First-principles data

- wurtzite GaN (space group P63mc), F on N's site, charge +1, spin 1/2, about Cs symmetry, nucleus: Ga with 3 N at 1.95 Å, with the most spin: DD-PBE0 on HSE06 geometries (remark: this charge is never the stable one; the isotropic part lacks core polarization) isotropic ⁶⁹Ga hyperfine coupling a 1725 MHz, axial ⁶⁹Ga hyperfine coupling b (A∥ = a + 2b) 82.3 MHz